DFT results

compound  system  functional  remark  magnitude of the difference between its faces' vacuum levels [eV]
free-standing (110) slab of monoclinic (P21/c) HfO2 with 8 cation layers  4 H2O(ads) per side per cell, cell area 38 Å²  LDA on r2SCAN+rVV10 geometries  not checked against measurements; some molecules are loosely bound and turn easily; sensitive to the arrangement of H  0.01